According to GGA-PBEsol, manganese(II) nitride in I4/mmm, no. 139 (uniaxial strain ε = +3% along [001]) (remark: not the ground state; doubtful) has a strain energy per atom of 8.777 meV/atom. At the SCAN level, MgHf$_{3}$C in Pm$\bar{3}$m, no. 221 shows a ΔE$_{f}$ of -0.4 eV per atom. At the HSE level, Sc$_{4}$ZrN$_{5}$ in I4/m, no. 87 ((100) biaxial strain, ε$_{∥}$ = +1%, ε$_{⊥}$ = 0) shows a DOS near E$_{F}$ (about ±0.2 eV) of 0.126 states/eV per atom, a strain energy per atom of 3.962 meV/atom and an avg. in-plane stress (+ = tension) of 5.426 GPa. According to r²SCAN, TaW$_{4}$ in I4/m, no. 87 has a bulk modulus of 295 GPa. At the r2SCAN+D4 level, C16H6S6 in C2/c (at 1.5 GPa) shows an average electron effective mass of 2.44 m₀. At the r2SCAN+rVV10 level, W$_{2}$TiMoS$_{8}$ in P3m1, no. 156 ((0001)-plane biaxial strain: -1.6%) shows a length of lattice vector a of 3.157 Å, a lattice constant c of 24.87 Å, a density ρ of 5.940 g/cm³, a mean NN distance of 2.399 Å, a minimum distance from W to its nearest neighbors of 2.404 Å and a maximum distance from W to its first-shell neighbors of 2.405 Å. At the r²SCAN level, Hf$_{5}$CoZn$_{4}$ in P4/mmm, no. 123 shows a length of lattice vector a of 3.230 Å, a lattice constant c of 16.45 Å, a density ρ of 11.73 g/cm³ and a mean NN distance of 2.803 Å. According to TASK, SbSe$_{2}$ in C2/m, no. 12 ((001)-plane biaxial strain: +3%) has a computed smallest direct gap of 1.767 eV. According to RPA@r2SCAN, HgPd$_{2}$Ag in Fm$\bar{3}$m, no. 225 has a ΔE$_{f}$ of -0.2 eV per atom. At the GGA-PBEsol level, ZrPtGe in Pnma, no. 62 shows a bulk modulus of 187 GPa. According to optB88-vdW, CsGeO$_{6}$Cl in P312, no. 149 (+1.6% [11$\bar{2}$0] uniaxial strain, lateral dimensions fixed) has a computed band gap of 2.3 eV. According to r²SCAN, Sr$_{2}$CaMgCu$_{4}$Sb$_{4}$ in C2/m, no. 12 ((001)-plane biaxial strain: -1%) has a DOS near E$_{F}$ (about ±0.4 eV) of 0.087 states/eV per atom, a strain energy per atom of 1.680 meV/atom and an avg. in-plane stress (+ = tension) of -1.148 GPa. According to GGA-PBEsol, WZnSi2 in I-4m2 has a DOS near E$_{F}$ (about ±0.2 eV) of 0.622 states/eV per atom and an average v$_{F}$ of 4.101 10⁵ m/s. According to HSE, CuGeF4 in C2/c (on the lattice of MnGeF4) has a magnetic moment of 0.2 Bohr magnetons per atom. At the r²SCAN level, BaPb3S4 in Cmmm (remark: doubtful) shows an average electron effective mass of 0.20 m₀. According to r²SCAN, V4ZnC2As in P-6m2 has a volume per atom of 12 Å³/atom. At the HSE level, RbYbS2 in P63/mmc shows a bulk modulus of 48 GPa. According to rMGGAC, ordered Fe$_{3}$Si$_{0.5}$Ge$_{0.5}$ in P4/mmm, no. 123 ((100)-layered antiferromagnetic order) has a DOS near E$_{F}$ (about ±0.2 eV) of 0.731 states/eV per atom, a spin polarization near E$_{F}$ of 3.45 % and a largest atomic spin magnetic moment of 2.869 μB. According to GGA-PBEsol, Co3Zn2Sn in P-3m1 (on the lattice of Co3Zn2Ge) has a computed band gap of 0.0 eV. At the vdW-DF2 level, SrRhCoSnSi in Imm2, no. 44 shows a computed band gap of 0.0 eV. According to GGA-PBEsol, Tm$_{2}$PdPtP$_{2}$ in P$\bar{4}$m2, no. 115 has a magnetic moment of 0.6 Bohr magnetons per atom. At the r²SCAN level, TiCu$_{3}$ in Pm$\bar{3}$m, no. 221 shows a bulk modulus of 139 GPa. According to GGA-PBEsol, K$_{2}$AgCoCl$_{6}$ in P$\bar{3}$m1, no. 164 (remark: without LO-TO splitting) has an ω$_{max}$(Γ) of 340 cm^-1. According to LAK, V$_{3}$PbC in Cmcm, no. 63 (at a pressure of 8 GPa) has a DOS near E$_{F}$ (about ±0.2 eV) of 0.558 states/eV per atom. According to GGA-PBEsol, SmTi$_{2}$AlN in P4/mmm, no. 123 has a volume per atom of 16 Å³/atom. Experiment gives CoSi2 (Fm-3m) a bulk modulus of 158 GPa (298 K, 660 A film on Si(100), from fitted C11 and C12, Brillouin scattering). According to r²SCAN, fluorite-type CoSi2 in Fm-3m has a bulk modulus of 199 GPa. At the GGA-PBEsol level, Au3Ag7 in C2/m shows a ΔE$_{f}$ of 0.0 eV per atom. At the DD-PBE0 level, ordered Hf$_{0.75}$Ti$_{0.25}$S$_{2}$ in R$\bar{3}$m, no. 166 shows a computed band gap of 1.1 eV. According to WC, Hf$_{4}$O$_{5}$ in I4/m, no. 87 (remark: doubtful: it includes the strain energy of another functional's geometry) has a ΔE$_{f}$ of -2.7 eV per atom. According to mTASK, C$_{6}$H$_{6}$F$_{8}$O$_{6}$ in C2/c, no. 15 (at a pressure of 2 GPa) has a computed smallest direct gap of 6.177 eV. At the GGA-PBEsol level, Be3ZnTe3S in Imm2 (Cm order with 42% unlike pairs) shows a direction-averaged hole mass m$_{h}$ (harmonic mean) of 0.298 m₀ and a ΔE vs. R3m order of 5.546 meV/atom. At the vdW-DF-C09 level, calcium hydride fluoride in Pmmn, no. 59 shows a direction-averaged hole mass m$_{h}$ (harmonic mean) of 0.788 m₀.